DFT results

At the r2SCAN meta-GGA level, LaKF<sub>4</sub> (P4/mmm) shows a median optical excitation energy of 13.19 eV.